Crystal; System; Theory; Remark; Result
perovskite BaTiO3 with 1 Ga for Ti and 1 Ta for Ti in 8 formula units; lowest arrangement found, stress-free, space group Cm, pseudocubic axes a ≤ b ≤ c; DFT (LDA); "not checked against measurements; includes local shifts around the defects"; "mean polar displacement of Ti along a 0.046 Å; mean polar displacement of Ti along b 0.046 Å; mean polar displacement of Ti along c 0.085 Å"
amorphous Si2N2O with 1.7 × 10¹⁴ NH2/cm², 3.4 × 10¹⁴ OH/cm² and 3.4 × 10¹⁴ NH/cm²; etch step (*N)(*O)2Si(NH2) + HF(g) + HF(g) → (*N)(*O)2SiF + HF(g) + NH3(g) (HF replacing NH2, with a second HF as the proton's relay), at the Si that starts bonded to O at 1.63, O at 1.64, N at 1.71 and N at 1.72 Å, whose 1.71 Å bond breaks, 1.18 nm² cell; r2SCAN+rVV10; "this method missed its lab check on barriers; a higher saddle may lie on the way; its edge-sharing tetrahedra may be unusually reactive; one patch of a glass that a learned potential made; one site of one small amorphous model; the saddle covers only a later part of the step; the saddle covers only part of the step; the surface is metastable, as it has a lower form"; reverse barrier (from the adsorbed products) 0.64 eV